Simulation summary

PBEsol gives Ni incorporated on the In sublattice (site 1 of 3) in indium telluride In7Te10 in R32, #155 (site fraction 1/14) (remark: doubtful) a substitution energy of 1.5 eV.